| Formula | Symmetry | Theory | Electron band mass [m_e] |
|---|---|---|---|
| Ag$_{2}$MgCl$_{6}$ | P2$_{1}$/c, #14 | r2SCAN+rVV10 | 2.80 |